First-principles data

At the r2SCAN meta-GGA level, CGe₃Nb₅(11-22) (space group P6₃/mcm) shows a surface energy of 2.00 J/m². According to r2SCAN meta-GGA, Cu₅Sn(001) (space group C2/m) has a surface energy of 1.18 J/m². At the r2SCAN+rVV10 level, RuTa₈(301) (space group I4/mmm) shows a surface energy of 3.01 J/m². According to r2SCAN meta-GGA, the (11-21) surface of SrFeIrO6 (space group P312) has a surface energy of 0.92 J/m². According to r2SCAN meta-GGA, Bi₂₄Nb₂O₄₁(011) (space group P222) has a surface energy of 0.59 J/m². According to r2SCAN meta-GGA, F₆K₃Tb(100) (space group P2₁/c) has a surface energy of 0.38 J/m². According to r2SCAN+rVV10, aluminum antimonide(10-10) (space group P6₃/mmc) has a surface energy of 0.74 J/m². At the r2SCAN+rVV10 level, potassium thioantimonate(310) (space group I-43m) (remark: perhaps lowered by a distortion) shows a surface energy of 0.48 J/m². According to r2SCAN meta-GGA, GaSiTa₄(221) (space group P4/mcc) has a surface energy of 2.83 J/m². According to r2SCAN meta-GGA, La₂O₇SrW(100) (space group P2₁/c) has a surface energy of 0.84 J/m². At the r2SCAN meta-GGA level, Ge₂Mn₂Y(104) (space group I4/mmm) shows a surface energy of 1.18 J/m². At the r2SCAN+rVV10 level, Cu₂Se₂SnTe₂Zn(11-1) (space group C2) shows a surface energy of 0.51 J/m². At the r2SCAN meta-GGA level, cadmium sulfide(11-20) (space group P6₃mc) shows a surface energy of 0.46 J/m². According to r2SCAN+rVV10, alpha-silicon nitride(10-10) has a surface energy of 3.20 J/m². In the lab, Si3N4 (phase not stated) shows a mean surface energy of 1.8 J/m² (powder, clean, not oxidised). According to r2SCAN meta-GGA, N₅Sc₄Ti(101) (space group C2/m) has a surface energy of 1.39 J/m². According to r2SCAN+rVV10, AgCdGaTe₃(010) (space group Cc) has a surface energy of 0.39 J/m². According to r2SCAN meta-GGA, Ag₄Al₇Ca₃(10-1) (space group C2/m) has a surface energy of 0.96 J/m². According to r2SCAN+rVV10, Ba₄Ge₂Se₃Te₅(10-1) (space group P1) has a surface energy of 0.37 J/m². According to r2SCAN meta-GGA, FeGe₃(001) (space group P-1) has a surface energy of 0.67 J/m². At the r2SCAN meta-GGA level, AlAsSeZn(001) (space group Pmm2) (remark: may be polar) shows a surface energy of 0.81 J/m². At the r2SCAN meta-GGA level, chromium dinitride(20-23) (space group P6₃/mmc) (no spin) (remark: may be polar) shows a surface energy of 2.77 J/m². According to r2SCAN meta-GGA, AlGd₃O(100) (space group P4/mbm) has a surface energy of 1.02 J/m². At the r2SCAN+rVV10 level, C₄LaN₈RbSi(110) (space group I-4) (remark: perhaps lowered by a distortion) shows a surface energy of 0.72 J/m². At the r2SCAN meta-GGA level, lithium hexaboride(211) (space group Pm-3m) shows a surface energy of 1.45 J/m². At the r2SCAN+U+rVV10 level, Ca₃Fe₃O₁₄SbSi₂(11-21) (space group P321) (remark: may be polar) shows a surface energy of 1.30 J/m². According to r2SCAN meta-GGA, SSc₆Se₅(10-1) (space group C2/m) has a surface energy of 0.60 J/m². At the r2SCAN+rVV10 level, AgCuSiTe₄Zn(103) (space group I-4) shows a surface energy of 0.48 J/m². At the r2SCAN meta-GGA level, Sc₂SrTe₄(100) (space group Pnma) shows a surface energy of 0.40 J/m². At the r2SCAN+rVV10 level, the (132) surface of MgCd4O5 (space group I-4) shows a surface energy of 1.19 J/m². According to r2SCAN+rVV10, S₃SeZn₄(331) (space group P-43m) has a surface energy of 0.83 J/m². According to r2SCAN+U+rVV10, the (11-1) surface of CsTlMnCl4 (space group P21/m) has a surface energy of 0.20 J/m². At the r2SCAN+rVV10 level, AsLiSr(101) (space group Pnma) shows a surface energy of 0.86 J/m².